a-InGaZnO4 (cooling rate 3 K/ps), O atom (bonded to 1 In, 1 Ga and 1 Zn at 1.84 to 2.07 Å), pristine, quenched model 2 by r2SCAN (remark: such values missed their lab check; a learned potential made the glass) -> ¹⁷O quadrupolar coupling constant C_Q 4.32 MHz, EFG tensor asymmetry 0.39